DFT results

Calculations on a Zn atom (with a share of the trapped electrons; neighbours O at 1.96, 1.98 and 2.18 Å; nearest metal In at 2.78 Å; 4.15 Å from the defect) at interstitial H (charge -1; as a hydroxyl; nearest metals Zn at 2.4 Å, Ga at 2.5 Å, Ga at 2.7 Å, Zn at 2.9 Å and Zn at 2.9 Å) in am-InGaZnO4 with LAK on r2SCAN geometries (remark: such values missed their lab check; a learned potential made the glass; it may ionize in a larger cell; metals trap two of the electrons, and in HSE06 such forms are almost never as stable as charge +1) yield a ⁶⁷Zn quadrupolar coupling constant C_Q of 24.1 MHz and an EFG asymmetry parameter η of 0.45.